Simulation summary

At the r²SCAN level, the 193Ir Mössbauer spectrum of TaNb2Ir3 (space group P4/mmm) shows a mean isomer shift against Ir metal of 1.04 mm/s.

According to r²SCAN, the 193Ir Mössbauer effect in tetragonal Ca2Ir4Ge3As (space group P-4m2) has a mean isomer shift against Ir metal of 0.10 mm/s.

At the r²SCAN level, the 193Ir Mössbauer effect in orthorhombic Sc3HfIr2 (space group Pmc2_1) shows a mean isomer shift against Ir metal of 2.63 mm/s.

At the r²SCAN level, the 193Ir Mössbauer effect in tetragonal Sr2NiIr3As4 (space group P-4m2) shows a mean isomer shift against Ir metal of -0.04 mm/s.

According to r²SCAN, the 193Ir Mössbauer effect in rhombohedral Sr3Ir7Ga2 (space group R-3m) has a mean isomer shift against Ir metal of 0.71 mm/s.

At the r²SCAN level, the 193Ir Mössbauer effect in tetragonal La2Ir3CuSb4 (space group P-4m2) shows a mean isomer shift against Ir metal of -0.31 mm/s.

According to r²SCAN, the 193Ir Mössbauer effect in orthorhombic YSc5Ir6 (space group Cmmm) has a mean isomer shift against Ir metal of 1.14 mm/s.

According to r²SCAN, the 193Ir Mössbauer effect in tetragonal Sr2Ir4ZnGe3 (space group P-4m2) has a mean isomer shift against Ir metal of 0.19 mm/s.

At the r²SCAN level, the 193Ir Mössbauer effect in hexagonal Sc2Ir12Si7 (space group P-6) shows a mean isomer shift against Ir metal of -0.37 mm/s.

At the r²SCAN level, the 193Ir Mössbauer effect in orthorhombic Mg5TaIr6 (space group Immm) shows a mean isomer shift against Ir metal of 0.07 mm/s.

According to r²SCAN, the 193Ir Mössbauer effect in tetragonal Sr2Ir3PtAs4 (space group P-4m2) has a mean isomer shift against Ir metal of -0.23 mm/s.

At the r²SCAN level, the 193Ir Mössbauer spectrum of Mn3Ir4Al (space group Pmmm) shows a mean isomer shift against Ir metal of -0.05 mm/s.